DFT results

cubic CoSi2 (cobalt disilicide) (space group #225), free-standing (110) slab, 0.75 nm thick,, number of atomic layers: 4, T: 300 K, transport axis: [1-10] by RPBE on rescaled r2SCAN geometries (remark: not checked against measurements) -> width-normalised Sharvin conductance GSh/W 7.17 G₀/nm, ballistic Landauer conductance per cross-sectional area G/A 0.729 ×10¹⁵ S/m², ballistic conductance per unit area relative to bulk 0.931, (σ/τ)/(σ/τ)_bulk at equal constant τ 0.560
HBr-modified wurtzite ZnO(10-10) (0.7 molecules/nm² adsorbed on the clean surface), 1.34 nm² surface cell by r2SCAN+rVV10 -> avg. Bader partial charge prior to modification, surface O binding 1 added H -1.24 e, post-modification mean Bader charge of surface O bound to 1 added H -1.25 e, initial mean bond distance to back-bonded Zn neighbors, intact bonds, for surface O that takes up 1 added H 1.884 Å, mean O–Zn back-bond length after modification, intact back bonds of surface O bonded to 1 added H 2.042 Å
α-germanium, Ag_Ge center by r2SCAN with HSE06 band edges (remark: an unsure finite-size correction; spin-orbit coupling matters here, and is left out; less sure for a partly filled d or f shell; a charge may not be stable; this method missed its lab check) -> trap level Et − Ev (+/0) 0.08 eV, donor ionization energy (+/0) 0.68 eV, trap level Et − Ev (-/2-) 0.66 eV, trap depth Ec − Et (-/2-) 0.10 eV [experimental value: Ge (Fd-3m): defect level above the valence band = 0.035 eV (for Ag, donor, +/0, substitutional, DLTS), defect level above the valence band = 0.035 eV (for Ag, donor, +/0, DLTS), defect level below the conduction band = 0.29 eV (for Ag, second acceptor level), defect level below the conduction band = 0.302 eV (for Ag, acceptor, -/2-, substitutional, DLTS)]
gas-phase reaction W(OiPr)5 → WH(OiPr)4 + Me2CO by ωB97M(2)//PBE0-D3(BJ) (remark: not checked against measurements; the saddle lies below the separated products) -> one-step activation enthalpy at 298 K 156.8 kJ/mol
3C-SiC (space group F-43m), Pd migration by the interstitial mechanism, path: the lowest for long-range travel, charge 0 by DFT-r2SCAN (remark: a rival form or path lies close; not checked against measurements) -> migration energy Em at ΔV/V0 = -1.5% (hydrostatic) 1.894 eV, migration energy Em at ΔV/V0 = +1.5% (hydrostatic) 1.773 eV, diffusion barrier with -2% equibiaxial strain applied in the (001) plane (most favourable orientation) 1.870 eV, diffusion barrier with +2% equibiaxial strain applied in the (001) plane (most favourable orientation) 1.648 eV, minimum hopping barrier among orientations at ε = -1% under uniaxial stress σ ∥ [110] 1.760 eV, minimum hopping barrier among orientations at ε = +1% under uniaxial stress σ ∥ [110] 1.674 eV
H2S on Si(100)-(2×1) with each dimer atom capped by a single H, molecular adsorbate, areal density 0.85 nm⁻² by r2SCAN+rVV10 -> E_def,surf 0.01 eV, molecular deformation energy on adsorption 0.00 eV, adsorbate-surface interaction energy relative to the deformed fragments -0.20 eV, adsorption energy contribution from nonlocal vdW correlation -0.13 eV, change in zero-point vibrational energy on adsorption 0.04 eV, highest harmonic vibrational frequency of the adsorbate 2694 cm-1
regular silicon-silicon bond close to the Si(001)/nitrided SiO2 interface, 1.2 Å into the Si from interface 1, at a site bonded to 1 N + 3 Si, Fermi level at the VBM of Si by DFT-HSE06 (remark: one site in one model; not checked against measurements) -> E_f(q = 0) relative to the neutral as-built site 0.00 eV
zinc blende ZnSe (space group #216), Cr_i center by DD-RSH-CAM -> nearest-neighbor Cr-Se distance (charge state +2) 2.69 Å, nearest-neighbor Cr-Se distance (charge state +1) 2.54 Å
monoclinic hafnium oxide (space group #14), Mo_i center by DFT-r2SCAN (remark: this charge state isn't settled) -> nearest-neighbor Mo-O distance (charge state +4) 1.98 Å
α-quartz SiO2(0001) with 9.7 geminal silanols per nm², etch step (*O)SiF3 + H2S(g) → *OH + SiF3(SH)(g) (H2S breaking the last Si-O back bond; once the site has reacted with 1 HF), 1.44 nm² cell by transition-state theory on rev-vdW-DF2//r2SCAN+rVV10 (remark: r2SCAN+rVV10 missed its lab check on barriers) -> log₁₀ of the barrier-crossing rate (s⁻¹ per free site) from the gas phase at 25 °C and 1 Torr -22.8, log₁₀ of the barrier-crossing rate (s⁻¹ per free site) from the gas phase at 250 °C and 1 Torr -12.7, log₁₀ of the barrier-crossing rate (s⁻¹ per free site) from the gas phase at 600 °C and 1 Torr -7.1, common logarithm of the rate coefficient in s⁻¹ for crossing the barrier from the adsorbed state at 25 °C -18.8, common logarithm of the rate coefficient in s⁻¹ for crossing the barrier from the adsorbed state at 250 °C -6.2, common logarithm of the rate coefficient in s⁻¹ for crossing the barrier from the adsorbed state at 600 °C 0.6
CH3CHCH adsorbed on Mo/Si-terminated tetragonal MoSi2(110) by rev-vdW-DF2 -> closest C(ads)–Si(surf) contact 1.89 Å, closest C(ads)–Mo(surf) contact 2.31 Å, C–H bond length in the adsorbate 1.10 Å, maximum C-C bond length within the adsorbate 1.51 Å
Mo substituting for one Ni atom at a depth of 0.3 Å in Ni/Si-terminated NiSi(111), Mo relaxes to an off-site position, axes chosen so that b < a < c by RPBE on rescaled rev-vdW-DF2 geometries (remark: the same calculation in rev-vdW-DF2 missed its lab check on pure metals) -> Mo_Ni defect formation energy (μ_Mo from solid Mo, μ_Ni from ferromagnetic bulk Ni) 1.18 eV, seg. energy (ref. like site at depth 4.0 Å, negative favors this site) -0.12 eV
Ge-site-doped SiGe (F-43m) with 3.7×10²⁰ Sn atoms per cm³ (1.56% of that sublattice), ordered alloy supercell, periodic charge-neutral doping, pristine r2SCAN lattice constants, SOC not included by LAK on r2SCAN geometries (remark: the same calculation in HSE06 missed its lab check) -> calculated Δ(EC − EV) on doping for the host-like band edges -0.013 eV
the aqueous cleavage of the Si-O bond of SiF3-OSiH3 (a cluster model of SiO2) by HF with H3PO4, 3 further explicit waters, etchant at 1 mol/L, its parts already together, associative path by r2SCAN-D4/SMD//B3LYP-D4 (remark: this method missed its lab check; the change with temperature is unreliable) -> log10 of the pseudo-first-order Eyring rate constant per bond in s⁻¹ at 80 °C and 1 mol/L preassociated etchant 6.7, log10 of the pseudo-first-order Eyring rate constant per bond in s⁻¹ at 160 °C and 1 mol/L preassociated etchant 6.1
interstitial C at the asymmetric 61.9° grain boundary (1 -5 5)/(-7 -1 1) (Σ17) in bcc Mo, site ranked 27 of 64 from the most stable by a learned potential, 0.71 solute atoms per nm² by PBEsol + Landauer transport (remark: the same calculation in r2SCAN missed its lab check on pure metals' clean boundaries) -> ΔRA relative to the clean boundary -0.003 fΩ m², resistance-area product 0.896 fΩ m², R̄ (incident from (1 -5 5) grain) 51.5 %, R̄ (incident from (-7 -1 1) grain) 53.9 %, G/A (Landauer) 0.5883 ×10¹⁵ S/m²
production of NH2⁻ plus WF2 by dissociative attachment of a free electron to vapor-phase WF2(NH2) by CCSD(T)//ωB97X-D3(BJ) (remark: not checked against measurements; a ground state's spin is unsure) -> thermochemical threshold Eth(0 K) 3.07 eV
H interstitial in amorphous In-Ga-Zn-O (In:Ga:Zn = 4:1:1), structure 6, 174 atoms per cell, EF = EC, μ = ½E(H2) by HISS (remark: a learned potential made the glass; not checked against measurements; includes a lasting rearrangement of the glass) -> formation energy E_f at the most favorable site for OH with two neighboring trapped electrons at charge -1 -1.01 eV
a-Ga-Zn-O (cation ratio Ga:Zn = 1:5), Zn atom (bonded to 4 O; 3.77 Å from the defect) at interstitial H (charge -1; as a hydroxyl; nearest metals Ga at 2.4 Å, Zn at 2.5 Å, Zn at 2.5 Å, Zn at 2.6 Å and Zn at 3.0 Å) by LAK on r2SCAN geometries (remark: such values missed their lab check; a learned potential made the glass; it may ionize in a larger cell; metals trap two of the electrons, and in HSE06 such forms are almost never as stable as charge +1; includes a lasting rearrangement of the glass) -> ⁶⁷Zn quadrupole coupling constant (C_Q) -20.1 MHz
third transition state in the aqueous cleavage of the Si-O bond of Si(CH3)(OH)2-OSiH3 (a cluster model of a low-k organosilicate) by HF with H3O⁺, 3 further explicit waters, etchant at 1 mol/L, its parts already together, associative path; at this point: Si-O breaks and H transfer by B3LYP-D4/C-PCM -> Si–O(leaving group) distance 2.035 Å, imag. freq. (abs. value) 318 cm-1
amorphous In-Ga-Zn oxide (In:Ga:Zn = 2:3:1), Ga atom (neighbours O at 1.87, 1.89 and 1.91 Å; nearest metal Ga at 3.12 Å; 1.83 Å from the defect) with the most spin in its sphere at an O vacancy (charge +1; the missing O was bonded to 2 In and 2 Ga; nearest metals Ga at 1.8 Å, Ga at 2.1 Å, In at 2.2 Å, In at 2.5 Å and Zn at 3.3 Å) by LAK on r2SCAN geometries (remark: a learned potential made the glass; this form is never the stable one in HSE06) -> s-like net spin within the atom's PAW radius 0.120 electrons, atomic p spin population (PAW sphere) 0.088 electrons, atomic d spin population ρd within the PAW radius 0.002 electrons
TiAl3 (space group I4/mmm), F trapped at a vacancy of Ti, F next to 3 Al, including the vacancy's formation, F taken from HF with release of H2, removed Ti referred to the pure element by PBEsol on rescaled r2SCAN geometries (remark: not checked against measurements) -> energy of solution ΔE_sol (ZPE not included) 2.46 eV, E_sol incl. r2SCAN ZPE 2.39 eV
α-Al2O3 (space group R-3c), Ge on Al's site next to a vacancy of O, charge -2, spin 1/2, about C1 symmetry, nucleus: Al with 5 O at 1.78 to 2.19 Å, 2.36 Å from the atom with the most spin by DD-PBE0 on HSE06 geometries (remark: the isotropic part lacks core polarization) -> isotropic component of the aluminum-27 hyperfine interaction 98.5 MHz, ²⁷Al dipolar hyperfine coupling b (A∥ = a_iso + 2b) 5.93 MHz
gas-phase dissociative ionization e⁻ + SnH(NMe2)2 → SnH(NMe2) + NMe2⁺ + 2 e⁻ by ωB97M-V//ωB97X-D3(BJ) (remark: not checked against measurements; a ground state's spin is unsure; the ion is taken intact, though it has a lower isomer) -> thermochemical threshold Eth(0 K) 9.79 eV
InGaZnO4 in a low-density amorphous state at 5.24 g/cm³, O atom (neighbours Zn at 1.93 Å (which has 3 O), Zn at 1.97 Å (4 O), In at 2.11 Å (5 O), Zn at 2.26 Å (4 O); 3.2 Å from the defect) at interstitial H (charge -1; as H on metal; nearest metals Zn at 1.7 Å, Zn at 1.8 Å, In at 3.1 Å, In at 3.4 Å and Zn at 3.7 Å) by r2SCAN ΔSCF (remark: not checked against measurements; a learned potential made the glass; the structure isn't a minimum in HSE06; usually not the lowest form at this charge; includes a lasting rearrangement of the glass; without the cell's charged background, about 0.2 eV higher per unit of positive charge) -> ΔBE(O 1s) relative to the O mean in the defect-free film -0.28 eV